Crystal	System	Method	C_Q(⁶⁹Ga) [MHz]	Integrated spin magnetization in the atom's Voronoi volume [electrons]
gallium nitride (GaN)	Cd incorporated on the Ga sublattice paired with Cd incorporated on the Ga sublattice, charge -1, spin 1/2, about Cs symmetry, nucleus: Ga with 4 N at 1.92 to 1.96 Å, 5.04 Å from the atom with the most spin, mean of 2 alike	r²SCAN on HSE06 geometries	-6.52	0.001
β-gallium oxide	Al incorporated on the Ga sublattice paired with Ti incorporated on the Ga sublattice, charge 0, spin 1/2, on the Ga site with 6 O at a mean 2.00 Å and the Ga site with 6 O at a mean 2.00 Å, about C1 symmetry, nucleus: Ga with 4 O at 1.82 to 1.86 Å, 3.33 Å from the atom with the most spin	DD-PBE0 on HSE06 geometries	15.2	0.003